Q: What does r²SCAN give for an O atom (bonded to 4 In; to 3 In without the defect; 3.45 Å from the defect) at interstitial H (charge -1; as a hydroxyl; nearest metals In at 2.6 Å, In at 2.7 Å, In at 2.7 Å, In at 2.8 Å and In at 2.9 Å) in amorphous In-Ga-Zn oxide (In:Ga:Zn = 10:1:1) (remark: not checked against measurements; a learned potential made the glass; it may ionize in a larger cell; metals trap two of the electrons, and in HSE06 such forms are almost never as stable as charge +1; without the cell's charged background, about 0.2 eV higher per unit of positive charge; with the core hole its sign may differ)?
A: The initial-state O 1s binding-energy shift (relative to its element's mean in the defect-free film) is -0.17 eV and the initial-state O 1s binding-energy shift (relative to the same atom without the defect) is -0.17 eV.

Task: estimate the r²SCAN result for an O atom (bonded to 3 In and 1 Zn; 2.77 Å from the defect) at an O vacancy (charge +2; the missing O was bonded to 3 In and 2 Zn; nearest metals In at 2.5 Å, In at 2.5 Å, Zn at 2.5 Å, In at 2.6 Å and Zn at 2.7 Å) in amorphous indium zinc oxide with an atomic In:Zn ratio of 1:5 (remark: not checked against measurements; a learned potential made the glass; without the cell's charged background, about 0.2 eV higher per unit of positive charge; with the core hole its sign may differ).
Answer: initial-state O 1s binding-energy shift (relative to its element's mean in the defect-free film) 0.20 eV and initial-state O 1s binding-energy shift (relative to the same atom without the defect) 0.32 eV

Q: What does r²SCAN give for an O atom (bonded to 3 Ga; 3.19 Å from the defect) at interstitial H (charge +1; as a hydroxyl; nearest metals Ga at 2.4 Å, Ga at 2.5 Å, Ga at 3.0 Å, Ga at 3.3 Å and Ga at 3.4 Å) in Ga2O3 with an amorphous structure (remark: not checked against measurements; a learned potential made the glass; without the cell's charged background, about 0.2 eV higher per unit of positive charge; with the core hole its sign may differ)?
A: The initial-state O 1s binding-energy shift (relative to its element's mean in the defect-free film) is 0.49 eV and the initial-state O 1s binding-energy shift (relative to the same atom without the defect) is 0.25 eV.

Q: What does r²SCAN give for an O atom (bonded to 2 In and 2 Ga; 2.63 Å from the defect) at interstitial H (charge -1; as a hydroxyl; nearest metals In at 2.6 Å, In at 2.6 Å, In at 2.7 Å, Ga at 2.8 Å and Ga at 2.9 Å) in amorphous indium gallium oxide with an atomic In:Ga ratio of 3:1 (remark: not checked against measurements; a learned potential made the glass; it may ionize in a larger cell; metals trap two of the electrons, and in HSE06 such forms are almost never as stable as charge +1; without the cell's charged background, about 0.2 eV higher per unit of positive charge; with the core hole its sign may differ)?
A: The initial-state O 1s binding-energy shift (relative to its element's mean in the defect-free film) is 0.82 eV and the initial-state O 1s binding-energy shift (relative to the same atom without the defect) is 0.10 eV.

Task: estimate the r²SCAN result for an O atom (bonded to 2 Ga and 1 Zn; 2.63 Å from the defect) at an O vacancy holding one H (charge -1; as H on metal; the missing O was bonded to 2 Ga and 2 Zn; nearest metals Ga at 1.8 Å, Ga at 2.2 Å, Zn at 2.4 Å, Zn at 2.6 Å and Zn at 2.9 Å) in amorphous In-Ga-Zn oxide (In:Ga:Zn = 1:3:6) (remark: not checked against measurements; a learned potential made the glass; metals trap two of the electrons, and in HSE06 such forms are almost never as stable as charge +1; without the cell's charged background, about 0.2 eV higher per unit of positive charge; with the core hole its sign may differ).
Answer: initial-state O 1s binding-energy shift (relative to its element's mean in the defect-free film) 0.22 eV and initial-state O 1s binding-energy shift (relative to the same atom without the defect) 0.25 eV

Task: estimate the r²SCAN result for an O atom (neighbours Ga at 1.88 Å (which has 5 O), Ga at 1.92 Å (5 O), In at 2.29 Å (6 O); 2.6 Å from the defect) at interstitial H (charge -1; as H on metal; nearest metals Ga at 1.6 Å, Zn at 2.5 Å, Zn at 2.8 Å, Ga at 3.1 Å and Ga at 3.2 Å) in amorphous InGaZnO4 cooled from the melt at 270 K/ps (remark: not checked against measurements; a learned potential made the glass; usually not the lowest form at this charge; without the cell's charged background, about 0.2 eV higher per unit of positive charge; with the core hole its sign may differ).
Answer: initial-state O 1s binding-energy shift (relative to its element's mean in the defect-free film) -0.06 eV and initial-state O 1s binding-energy shift (relative to the same atom without the defect) -0.56 eV

Q: What does r²SCAN give for an O atom (bonded to 4 In; 3.08 Å from the defect) at interstitial H (charge -1; as H on metal; nearest metals Zn at 1.7 Å, In at 1.8 Å, Zn at 2.5 Å, In at 2.8 Å and Zn at 3.3 Å) in amorphous indium zinc oxide with an atomic In:Zn ratio of 1:1 (remark: not checked against measurements; a learned potential made the glass; usually not the lowest form at this charge; without the cell's charged background, about 0.2 eV higher per unit of positive charge; with the core hole its sign may differ)?
A: The initial-state O 1s binding-energy shift (relative to its element's mean in the defect-free film) is 0.30 eV and the initial-state O 1s binding-energy shift (relative to the same atom without the defect) is -0.28 eV.

Q: What does r²SCAN give for an O atom (bonded to 2 Ga and 1 Zn; 1.94 Å from the defect) at interstitial H (charge -1; as a hydroxyl; nearest metals Zn at 2.4 Å, Ga at 2.6 Å, Ga at 2.7 Å, Zn at 3.0 Å and Ga at 3.0 Å) in amorphous InGaZnO_x (In/Ga/Zn molar ratio 1/1/2) (remark: not checked against measurements; a learned potential made the glass; metals trap two of the electrons, and in HSE06 such forms are almost never as stable as charge +1; without the cell's charged background, about 0.2 eV higher per unit of positive charge; with the core hole its sign may differ)?
A: The initial-state O 1s binding-energy shift (relative to its element's mean in the defect-free film) is -0.04 eV and the initial-state O 1s binding-energy shift (relative to the same atom without the defect) is 0.20 eV.

Task: estimate the r²SCAN result for an O atom (bonded to 4 In; 2.56 Å from the defect) at an O vacancy (charge +2; the missing O was bonded to 4 In; nearest metals In at 2.3 Å, In at 2.5 Å, In at 2.5 Å, In at 2.6 Å and In at 3.1 Å) in In2O3 with an amorphous structure (remark: not checked against measurements; a learned potential made the glass; without the cell's charged background, about 0.2 eV higher per unit of positive charge; with the core hole its sign may differ).
Answer: initial-state O 1s binding-energy shift (relative to its element's mean in the defect-free film) 0.42 eV and initial-state O 1s binding-energy shift (relative to the same atom without the defect) 0.23 eV

Task: estimate the r²SCAN result for an O atom (bonded to 1 In, 1 Ga and 2 Zn; 2.66 Å from the defect) at interstitial H (charge -1; as H on metal; nearest metals Zn at 1.7 Å, In at 2.0 Å, Zn at 2.4 Å, Zn at 3.1 Å and Ga at 3.3 Å) in amorphous InGaZnO_x (In/Ga/Zn molar ratio 1/1/4) (remark: not checked against measurements; a learned potential made the glass; usually not the lowest form at this charge; without the cell's charged background, about 0.2 eV higher per unit of positive charge; with the core hole its sign may differ).
Answer: initial-state O 1s binding-energy shift (relative to its element's mean in the defect-free film) -0.09 eV and initial-state O 1s binding-energy shift (relative to the same atom without the defect) -0.25 eV

Task: estimate the r²SCAN result for an O atom (bonded to 1 Ga and 3 Zn; 3.76 Å from the defect) at interstitial H (charge -1; as a hydroxyl; nearest metals Zn at 2.5 Å, Zn at 2.5 Å, Zn at 2.6 Å, Zn at 2.6 Å and Zn at 3.1 Å) in amorphous Ga-Zn oxide (Ga:Zn = 1:5) (remark: not checked against measurements; a learned potential made the glass; metals trap two of the electrons, and in HSE06 such forms are almost never as stable as charge +1; includes a lasting rearrangement of the glass; without the cell's charged background, about 0.2 eV higher per unit of positive charge; with the core hole its sign may differ).
Answer: initial-state O 1s binding-energy shift (relative to its element's mean in the defect-free film) 0.50 eV and initial-state O 1s binding-energy shift (relative to the same atom without the defect) 0.04 eV

Task: estimate the r²SCAN result for an O atom (neighbours Ga at 1.85 Å (which has 4 O), Zn at 1.89 Å (4 O), In at 2.05 Å (5 O); 3.82 Å from the defect) at an O vacancy (charge +2; the missing O was bonded to 1 In and 2 Ga; nearest metals Ga at 1.7 Å, Ga at 2.1 Å, In at 2.8 Å, Zn at 3.0 Å and Ga at 3.4 Å) in amorphous InGaZnO_x (In/Ga/Zn molar ratio 1/4/1) (remark: not checked against measurements; a learned potential made the glass; without the cell's charged background, about 0.2 eV higher per unit of positive charge; with the core hole its sign may differ).
Answer: initial-state O 1s binding-energy shift (relative to its element's mean in the defect-free film) -0.64 eV and initial-state O 1s binding-energy shift (relative to the same atom without the defect) -0.99 eV

Q: What does r²SCAN give for an O atom (bonded to 4 In; 3.10 Å from the defect) at an O vacancy holding two H (charge +2; as one H on metal and a hydroxyl; the missing O was bonded to 3 In; nearest metals In at 2.0 Å, In at 2.3 Å, In at 2.6 Å, In at 2.9 Å and In at 3.3 Å) in amorphous InGaZnO_x (In/Ga/Zn molar ratio 5/1/6) (remark: not checked against measurements; a learned potential made the glass; without the cell's charged background, about 0.2 eV higher per unit of positive charge; with the core hole its sign may differ)?
A: The initial-state O 1s binding-energy shift (relative to its element's mean in the defect-free film) is 0.63 eV and the initial-state O 1s binding-energy shift (relative to the same atom without the defect) is 0.20 eV.

Task: estimate the r²SCAN result for an O atom (bonded to 2 Ga and 1 Zn; 2.94 Å from the defect) at an O vacancy (charge +2; the missing O was bonded to 2 In and 2 Ga; nearest metals Ga at 2.2 Å, In at 2.3 Å, In at 2.5 Å, Ga at 2.8 Å and Zn at 3.3 Å) in amorphous InGaZnO_x (In/Ga/Zn molar ratio 4/1/1) (remark: not checked against measurements; a learned potential made the glass; includes a lasting rearrangement of the glass; without the cell's charged background, about 0.2 eV higher per unit of positive charge; with the core hole its sign may differ).
Answer: initial-state O 1s binding-energy shift (relative to its element's mean in the defect-free film) -0.07 eV and initial-state O 1s binding-energy shift (relative to the same atom without the defect) 0.13 eV

Q: What does r²SCAN give for an O atom (bonded to 2 In, 1 Ga and 1 Zn; 2.82 Å from the defect) at an O vacancy holding two H (charge +2; as one H on metal and a hydroxyl; the missing O was bonded to 3 In and 1 Ga; nearest metals Ga at 1.8 Å, In at 2.3 Å, In at 2.3 Å, In at 2.3 Å and In at 3.5 Å) in amorphous InGaZnO_x (In/Ga/Zn molar ratio 5/1/3) (remark: not checked against measurements; a learned potential made the glass; without the cell's charged background, about 0.2 eV higher per unit of positive charge; with the core hole its sign may differ)?
A: The initial-state O 1s binding-energy shift (relative to its element's mean in the defect-free film) is 0.53 eV and the initial-state O 1s binding-energy shift (relative to the same atom without the defect) is 0.49 eV.

Task: estimate the r²SCAN result for an O atom (bonded to 1 In and 2 Ga; 3.19 Å from the defect) at an O vacancy holding one H (charge -1; as H on metal; the missing O was bonded to 2 In and 1 Ga; nearest metals Ga at 1.7 Å, In at 2.3 Å, In at 2.4 Å, Ga at 3.1 Å and In at 3.2 Å) in amorphous In-Ga oxide (In:Ga = 1:1) (remark: not checked against measurements; a learned potential made the glass; metals trap two of the electrons, and in HSE06 such forms are almost never as stable as charge +1; without the cell's charged background, about 0.2 eV higher per unit of positive charge; with the core hole its sign may differ).
Answer: initial-state O 1s binding-energy shift (relative to its element's mean in the defect-free film) 0.07 eV and initial-state O 1s binding-energy shift (relative to the same atom without the defect) 0.01 eV

Q: What does r²SCAN give for an O atom (of a hydroxyl; neighbours Zn at 1.93 Å (which has 4 O), Zn at 2.07 Å (4 O), In at 2.43 Å (5 O); H at 0.979 Å; 0.98 Å from the defect) at interstitial H (charge +1; as a hydroxyl; nearest metals Zn at 2.4 Å, Zn at 2.5 Å, In at 2.8 Å, Ga at 3.0 Å and In at 3.1 Å) in amorphous In-Ga-Zn oxide (In:Ga:Zn = 2:1:2) (remark: not checked against measurements; a learned potential made the glass; without the cell's charged background, about 0.2 eV higher per unit of positive charge; with the core hole its sign may differ)?
A: The initial-state O 1s binding-energy shift (relative to its element's mean in the defect-free film) is 1.07 eV and the initial-state O 1s binding-energy shift (relative to the same atom without the defect) is 1.84 eV.

Task: estimate the r²SCAN result for an O atom (bonded to 3 In and 2 Zn; 3.05 Å from the defect) at an O vacancy (charge 0; the missing O was bonded to 3 In; nearest metals In at 1.6 Å, In at 2.0 Å, In at 2.3 Å, In at 3.6 Å and In at 3.6 Å) in amorphous In-Zn oxide (In:Zn = 2:1) (remark: not checked against measurements; a learned potential made the glass; it may ionize in a larger cell; with the core hole its sign may differ).
Answer: initial-state O 1s binding-energy shift (relative to its element's mean in the defect-free film) -0.11 eV and initial-state O 1s binding-energy shift (relative to the same atom without the defect) 0.14 eV

Q: What does r²SCAN give for an O atom (bonded to 3 In and 1 Zn; 3.50 Å from the defect) at interstitial H (charge -1; as H on metal; nearest metals In at 1.8 Å, Zn at 1.8 Å, In at 2.8 Å, Zn at 2.8 Å and Zn at 3.0 Å) in amorphous InGaZnO_x (In/Ga/Zn molar ratio 3/1/2) (remark: not checked against measurements; a learned potential made the glass; usually not the lowest form at this charge; includes a lasting rearrangement of the glass; without the cell's charged background, about 0.2 eV higher per unit of positive charge; with the core hole its sign may differ)?
A: The initial-state O 1s binding-energy shift (relative to its element's mean in the defect-free film) is 0.47 eV and the initial-state O 1s binding-energy shift (relative to the same atom without the defect) is -0.01 eV.

Task: estimate the r²SCAN result for an O atom (bonded to 3 Ga; 2.58 Å from the defect) at an O vacancy (charge 0; the missing O was bonded to 3 Ga; nearest metals Ga at 1.5 Å, Ga at 1.6 Å, Ga at 2.2 Å, Ga at 3.5 Å and Ga at 3.9 Å) in amorphous indium gallium oxide with an atomic In:Ga ratio of 1:5 (remark: not checked against measurements; a learned potential made the glass; with the core hole its sign may differ).
Answer: initial-state O 1s binding-energy shift (relative to its element's mean in the defect-free film) 1.15 eV and initial-state O 1s binding-energy shift (relative to the same atom without the defect) 0.39 eV

Task: estimate the r²SCAN result for an O atom (bonded to 2 In and 1 Ga; to 2 In and 2 Ga without the defect; 3.34 Å from the defect) at an O vacancy (charge +2; the missing O was bonded to 1 In, 2 Ga and 1 Zn; nearest metals Ga at 2.4 Å, Zn at 2.5 Å, In at 2.5 Å, Ga at 2.8 Å and Ga at 3.6 Å) in amorphous InGaZnO_x (In/Ga/Zn molar ratio 1/2/1) (remark: not checked against measurements; a learned potential made the glass; without the cell's charged background, about 0.2 eV higher per unit of positive charge; with the core hole its sign may differ).
Answer: initial-state O 1s binding-energy shift (relative to its element's mean in the defect-free film) 0.01 eV and initial-state O 1s binding-energy shift (relative to the same atom without the defect) -0.18 eV

Q: What does r²SCAN give for an O atom (bonded to 1 In, 1 Ga and 1 Zn; 3.12 Å from the defect) at an O vacancy holding one H (charge +1; as H on metal; the missing O was bonded to 2 In and 2 Zn; nearest metals Zn at 1.8 Å, Zn at 1.9 Å, In at 2.0 Å, In at 2.6 Å and In at 3.7 Å) in amorphous InGaZnO_x (In/Ga/Zn molar ratio 4/2/3) (remark: not checked against measurements; a learned potential made the glass; without the cell's charged background, about 0.2 eV higher per unit of positive charge; with the core hole its sign may differ)?
A: The initial-state O 1s binding-energy shift (relative to its element's mean in the defect-free film) is -0.22 eV and the initial-state O 1s binding-energy shift (relative to the same atom without the defect) is 0.07 eV.

Task: estimate the r²SCAN result for an O atom (bonded to 3 Ga; 2.87 Å from the defect) at interstitial H (charge -1; as a hydroxyl; nearest metals Ga at 2.4 Å, Zn at 2.6 Å, Ga at 2.6 Å, Ga at 2.6 Å and In at 2.9 Å) in amorphous InGaZnO_x (In/Ga/Zn molar ratio 2/1/1) (remark: not checked against measurements; a learned potential made the glass; the structure isn't a minimum in HSE06; metals trap two of the electrons, and in HSE06 such forms are almost never as stable as charge +1; includes a lasting rearrangement of the glass; without the cell's charged background, about 0.2 eV higher per unit of positive charge; with the core hole its sign may differ).
Answer: initial-state O 1s binding-energy shift (relative to its element's mean in the defect-free film) -0.10 eV and initial-state O 1s binding-energy shift (relative to the same atom without the defect) -0.53 eV

Q: What does r²SCAN give for an O atom (bonded to 2 In and 2 Ga; 2.70 Å from the defect) at interstitial H (charge +1; as a hydroxyl; nearest metals Ga at 2.4 Å, In at 2.5 Å, Ga at 2.6 Å, In at 2.7 Å and Ga at 2.8 Å) in amorphous indium gallium oxide with an atomic In:Ga ratio of 1:2 (remark: not checked against measurements; a learned potential made the glass; without the cell's charged background, about 0.2 eV higher per unit of positive charge; with the core hole its sign may differ)?
A: The initial-state O 1s binding-energy shift (relative to its element's mean in the defect-free film) is 0.03 eV and the initial-state O 1s binding-energy shift (relative to the same atom without the defect) is -0.09 eV.

Task: estimate the r²SCAN result for an O atom (bonded to 2 Ga and 1 Zn; 3.83 Å from the defect) at interstitial H (charge -1; as a hydroxyl; nearest metals Ga at 2.5 Å, Ga at 2.5 Å, Zn at 2.9 Å, Ga at 3.0 Å and Ga at 3.2 Å) in amorphous Ga-Zn oxide (Ga:Zn = 2:1) (remark: not checked against measurements; a learned potential made the glass; metals trap two of the electrons, and in HSE06 such forms are almost never as stable as charge +1; includes a lasting rearrangement of the glass; without the cell's charged background, about 0.2 eV higher per unit of positive charge; with the core hole its sign may differ).
Answer: initial-state O 1s binding-energy shift (relative to its element's mean in the defect-free film) -0.04 eV and initial-state O 1s binding-energy shift (relative to the same atom without the defect) -0.25 eV

Task: estimate the r²SCAN result for an O atom (bonded to 2 In, 1 Ga and 1 Zn; 3.38 Å from the defect) at an O vacancy (charge 0; the missing O was bonded to 2 In and 1 Zn; nearest metals Zn at 1.7 Å, In at 1.9 Å, In at 2.1 Å, In at 3.3 Å and Zn at 3.5 Å) in amorphous InGaZnO_x (In/Ga/Zn molar ratio 2/1/3) (remark: not checked against measurements; a learned potential made the glass; it may ionize in a larger cell; with the core hole its sign may differ).
Answer: initial-state O 1s binding-energy shift (relative to its element's mean in the defect-free film) 0.32 eV and initial-state O 1s binding-energy shift (relative to the same atom without the defect) 0.01 eV

Task: estimate the r²SCAN result for an O atom (bonded to 3 In and 1 Ga; 3.71 Å from the defect) at interstitial H (charge -1; as a hydroxyl; nearest metals Zn at 2.6 Å, Ga at 2.6 Å, In at 2.8 Å, Ga at 2.9 Å and Zn at 3.3 Å) in amorphous InGaZnO_x (In/Ga/Zn molar ratio 3/2/1) (remark: not checked against measurements; a learned potential made the glass; metals trap two of the electrons, and in HSE06 such forms are almost never as stable as charge +1; includes a lasting rearrangement of the glass; without the cell's charged background, about 0.2 eV higher per unit of positive charge; with the core hole its sign may differ).
Answer: initial-state O 1s binding-energy shift (relative to its element's mean in the defect-free film) 0.08 eV and initial-state O 1s binding-energy shift (relative to the same atom without the defect) 0.04 eV

Q: What does r²SCAN give for an O atom (neighbours Zn at 1.99 Å (which has 4 O), Zn at 2.01 Å (4 O), Zn at 2.03 Å (3 O), Zn at 2.04 Å (4 O); 3.33 Å from the defect) at an O vacancy holding two H (charge 0; as two H on metals; the missing O was bonded to 2 In and 2 Zn; nearest metals Zn at 1.9 Å, Zn at 2.3 Å, In at 2.4 Å, In at 2.6 Å and Zn at 2.7 Å) in amorphous indium zinc oxide with an atomic In:Zn ratio of 1:3 (remark: not checked against measurements; a learned potential made the glass; includes a lasting rearrangement of the glass; with the core hole its sign may differ)?
A: The initial-state O 1s binding-energy shift (relative to its element's mean in the defect-free film) is 0.15 eV and the initial-state O 1s binding-energy shift (relative to the same atom without the defect) is 0.37 eV.